DFT results

monoclinic Co2Fe5 (space group C2/m) / PET-OMat-S (machine-learned potential) / frequency of the lowest Γ-point optical mode (negative values denote imaginary frequencies) 118.1 1/cm
(010)-oriented monoclinic Bi3SbSeTe5 surface (space group Cm), slab thickness = 8.6 Å / DFT-HSE06 / electron affinity 4.2 eV
(100)-oriented orthorhombic VTa surface (space group Cmmm), slab thickness = 4.8 Å / DFT-PBE / mean NN distance 2.581 Å / slab thickness d between the centres of the outermost atoms 2.916 Å / shortest interatomic distance d_min 2.541 Å
rock salt calcium selenide, As_Se center, 1 out of 16 / DFT-r2SCAN / unit-cell parameter a 5.949 Å / average distance from the impurity site to the 6 nearest atoms 2.984 Å / relative change in volume per atom 0.321 %